Computed values

| Formula | Symmetry | Case | Method | Ionization potential [eV] |
|---|---|---|---|---|
| (001)-oriented Bi2Te2Se surface | P21/m | t_film = 11.9 Å | hybrid DFT (HSE06) | 4.47 |